| compound | space group | case | theory | remark | result | measured |
|---|---|---|---|---|---|---|
| orthorhombic NaTaO3 | Pnma | at 8 GPa | GGA-PBEsol | - | lowest ω_opt(Γ) (< 0 if imaginary) 65.89 1/cm; mean electronic dielectric constant ε∞ 5.320; mean long-wavelength refractive index 2.307 | - |
| ordered Sr1.5Ca1.5AuZn0.5Hg0.5 | Amm2 | biaxial ε∥ = +2.4%, (001) plane | PET-OMAD-S (machine-learned potential) | - | ΔE vs. the undeformed cell 4.976 meV/atom; ⟨σ∥⟩ (tension positive) 1.076 GPa | - |
| ordered SnS0.6Se0.4 | Imm2 | - | GGA-PBE | doubtful | CBM effective mass 0.14 m_0 | - |
| RbInS2 | I-42d | - | PET-OMAD-S (machine-learned potential) | without LO-TO splitting | highest optical phonon frequency at Γ 338 1/cm | - |
| Hf3Mo3Sn2 | R32 | +1.2% biaxial strain in the (11-20) plane | r²SCAN | - | cell length c 9.225 angstrom; density ρ 11.62 g/cm³; mean NN distance 2.730 angstrom; shortest bond length from Hf to its first coordination sphere 2.650 angstrom; longest Hf bond length in the first coordination shell 3.407 angstrom; strain perpendicular to the (11-20) plane -1.332 % | - |
| ordered SnS1.75Se0.25 | Pm | - | PBE+D3(BJ) | - | enthalpy of formation -0.51 eV/atom | - |
| ordered Sn0.0625Ge0.0625Si0.875 | P-42m | - | GGA-PBE | - | c33 140.1 GPa; c44 67.98 GPa; hole effective mass (harmonic mean over directions) 0.209 m_0 | - |
| W2MoGeSi5 | I4mm | - | PET-MAD-S 1.6 (machine-learned potential) | without LO-TO splitting | highest optical phonon frequency at Γ 440 1/cm | - |
| ordered MgZr0.5Ti0.5O3 | P4/mmm | pressure: 5 GPa, input structure: P4/mmm | HSE | - | calculated energy band gap 2.47 eV | - |
| ScGaAlN3 | I4mm | - | GGA-PBE | doubtful | static εr 94.2 | - |
| α-NaCoO2 | - | - | SevenNet-l3i5 (machine-learned potential) | - | volume 9.9 A^3/atom | - |
| CoSnH3 | Cmcm | - | LDA | - | enthalpy of formation 0.06 eV/atom | - |
| NbZrTi2O8 | Imm2 | - | GGA-PBE | - | volume 11.6 A^3/atom | - |
| Au3Cu5O4 | C2 | - | GGA-PBE | - | calculated min. direct gap 0.285 eV | - |
| SnSiC2 | P-4m2 | +1.6% uniaxial strain along [100], other dimensions held | GGA-PBE | - | CBM effective mass 0.31 m_0 | - |
| Na3H6NbO7 | R3 | - | MACE-MPA-0 (machine-learned potential) | - | c44 19.60 GPa; ν_VRH 0.289; longitudinal acoustic velocity (polycrystalline average) 4.939 km/s; speed of sound (shear waves, polycrystal) 2.690 km/s; Debye characteristic temperature from elastic data 408.0 K | - |
| Hf3Nb3Al2C4 | P3m1 | at 2 GPa | r²SCAN | - | volumetric strain -1.046 % | - |
| CsAgMnO3 | Cmcm | - | PBE+U | - | net spin moment 0.50 μB/atom | - |
| α-MgCl2 | R-3m | - | PBE+D3(BJ) | - | K0 23 GPa | - |
| ordered Ca0.5Sr0.5ZrO3 | P4/mmm | - | MACE-MPA-0+D3(BJ) (machine-learned potential) | without LO-TO splitting | highest optical phonon frequency at Γ 819 1/cm | - |
| Nb3V3SnGe | Pmm2 | - | TPSS | - | DOS near EF (about ±0.2 eV) 1.313 states/eV per atom | - |
| LiAg2Cd | Fm-3m | - | r²SCAN | without LO-TO splitting | highest optical phonon frequency at Γ 299 1/cm | - |
| 2H-WSe2 | - | biaxial ε∥ = +0.75%, (0001) plane | PBE0 | - | calculated energy band gap 2.14 eV | unstrained WSe2 (2H, P63/mmc): band gap = 1.2 eV (bulk, indirect) |
| Ru7Ir3 | P3m1 | - | GGA-PBE | - | volume 14.0 A^3/atom | - |